DFT results

Crystal  Space group  System  Functional  Remark  Result  measured
Ru9Ir  P-6m2, hexagonal  -  DFT (PBEsol)  -  energy of formation 0.0 eV per atom  -
Sc4RhPd3  P4/mmm  (110) surface, 11.3 Å film  r2SCAN+SOC  doubtful  density of states within about 0.2 eV of the Fermi level 0.597 states/eV per atom  -
ordered In0.8Ga0.2P0.6Sb0.4  Imm2, orthorhombic  -  revM11  -  calculated band gap 5.1 eV  -
CaI2  R-3m, rhombohedral  neutral Ca interstitial (Ca_i), 36-atom cell  r2SCAN+rVV10  -  calculated widest gap near the Fermi level 3.739 eV; calculated gap between filled and empty levels 0.000 eV  undoped CaI2 (P-3m1): band gap = 6.0 eV
LaPdAuGe2  -  (100) surface slab, about 9 Å thick (on the ordered crystal's own axes), with Cd for the outermost Au  DFT (PBEsol)  -  mean distance to the nearest neighbour 2.650 Å; height between the outermost atoms 7.489 Å; distance from a replaced site to the nearest atom of the rest of the film 2.676 Å  -
Pb7S2Se5  C2/m, monoclinic  -  DSH+SOC  -  calculated widest gap near the Fermi level 0.203 eV; calculated gap between filled and empty levels 0.203 eV  -
ordered Sn0.75Ge0.25SeS  P1, triclinic  -  rev-vdW-DF2  -  volume 28 Å³ per atom  -
Zr3V3C  Fd-3m, cubic  Mo substitutional on vanadium (Mo_V) (site 1 of 2), 1 in 12  HSE06 hybrid DFT  -  density of states within about 0.4 eV of the Fermi level 0.842 states/eV per atom  -
CoAg  P-3m1  Ni substituting for Co (3-fold site), 6.25% Ni  PBEsol+DMFT  -  largest lasting moment of a d shell in the paramagnet 1.493 μB; largest instantaneous moment of a d shell 1.810 μB  -
Zn5S4Te  I-4  -  PBEsol+D3  doubtful: it includes the strain energy of another functional's geometry  energy of formation -0.7 eV per atom  -
SnPt3S4Se4  Cm, monoclinic  two-dimensional crystal, 2 layers  HSE06+D3(BJ)  -  calculated band gap 1.3 eV  -
MgYSn2  P4/mmm, tetragonal  Ca substitutional on Mg (Ca_Mg), 1 in 8  HSE06 hybrid DFT  -  substitution energy -0.3 eV  -
RhHg2  P4/mmm, tetragonal  neutral Rh vacancy (V_Rh), 24-atom cell, Rh-rich  DFT-LDA  doubtful: it includes the strain energy of another functional's geometry  defect formation energy 0.8 eV  -
SrPbCa2Zn2S6  Amm2, orthorhombic  -  SevenNet-0 (machine-learned potential)  doubtful: the cell and its end members may not have kept one structure  energy of mixing from PbCaZnS3 and SrCaZnS3 in the Cmcm structure -0.189 meV/atom  -
AgSe2NbO7  Cmcm, orthorhombic  Bi substitutional on Se (Bi_Se), 1 in 8  r2SCAN+rVV10  doubtful: it includes the strain energy of another functional's geometry  substitution energy -0.8 eV  -
BaCuGa2  Cmcm, orthorhombic  (110) face, 7.8 Å film  SOGGA  -  density of states within about 0.2 eV of the Fermi level 0.674 states/eV per atom  -
Ba2PdZn4Ge3  C222, orthorhombic  Ga substitutional on Zn (Ga_Zn) (site 1 of 3), 1 in 12  MACE-MPA-0 (machine-learned potential)  -  substitution energy -0.1 eV  -
Sc2FeAg  P4/mmm, tetragonal  (110) face, 4.4 Å film  HSE06 hybrid DFT  doubtful  calculated band gap 0.0 eV  -
TiCu5Au4  C2/m, monoclinic  -  r2SCAN meta-GGA  -  mean distance from Au to its 12 nearest neighbours 2.740 Å; mean distance from Cu to its 12 nearest neighbours 2.733 Å  -
Au2Al  Fm-3m, cubic  -  r2SCAN+SOC  -  density of states within about 0.2 eV of the Fermi level 0.329 states/eV per atom; mean Fermi velocity 12.89 10⁵ m/s  -
AgAu3Sb4Te4  Cm, monoclinic  -  DFT (PBEsol)  -  calculated band gap 0.0 eV  -
CaPtSb  Pnma  -  r2SCAN+SOC  -  density of states within about 0.4 eV of the Fermi level 0.368 states/eV per atom  -
SnAs  -  Al substitutional on As (Al_As) in a sheet, 1 in 18  mBEEF  doubtful: it includes the strain energy of another functional's geometry  substitution energy 1.4 eV  -
HfZr4N4  I4/m, tetragonal  Bi substitutional on Hf (Bi_Hf), 1 in 4  HSE06 hybrid DFT  -  density of states within about 0.4 eV of the Fermi level 0.308 states/eV per atom  -